Computed values

Q: What does r2SCAN give for CoRhAl2 (P4/mmm)?
A: The shortest Co–Al bond length is 2.47 Å and the shortest Rh–Al bond length is 2.57 Å.

Task: estimate the r2SCAN result for HfTaSi2As2 (P4mm).
Answer: Si–Si nearest-neighbor distance 2.50 Å, shortest Ta–Si bond length 2.69 Å, shortest Ta–As bond length 2.71 Å and shortest Hf–As bond length 2.72 Å

Q: What does r2SCAN give for Y3Cu2Si3 (#63)?
A: The shortest Cu–Si bond length is 2.34 Å and the shortest Y–Si bond length is 2.85 Å.

Task: estimate the r2SCAN result for CaMgGe (#189).
Answer: shortest Mg–Ge bond length 2.78 Å and shortest Ca–Ge bond length 3.09 Å